HfSi2–Si(001) interface, with As segregated at the interface; r2SCAN with HSE06 band edges (remark: this method failed a lab check: a barrier's change on adding atoms); Schottky barrier to the conduction band: 0.129 eV; Schottky barrier to the valence band: 0.990 eV
TeO2(101) [P41212]/HfSiO4(110) [I41/amd] interface; r2SCAN+rVV10; work of separation: 0.794 J/m^2; minimum distance across the interface d_min: 2.09 Å; interfacial dipole shift: -0.965 eV